Simulation summary

crystal & space group & case & functional & remark & mean velocity of electrons over their first 50 nm at 20 kV/cm [10⁷ cm/s] & electron mobility along the field by Monte Carlo [cm²/(V s)] \\
\hline
tetragonal AgMg$_{2}$AlTe$_{4}$ & I$\bar{4}$, #82 & bands: hse06, direction: fastest, kelvin: 300, field: 20, length: 50 & ensemble Monte Carlo (on r²SCAN's valleys corrected by HSE06) & - & 0.87 & 700 \\
cristobalite-like GeSe2 & I-42d & bands: hse06, direction: fastest, kelvin: 300, field: 20, length: 50, deformation: 0.5 & ensemble Monte Carlo (on r²SCAN's valleys corrected by HSE06, with an input set by hand) & with an input chosen by hand & 0.15 & 83 \\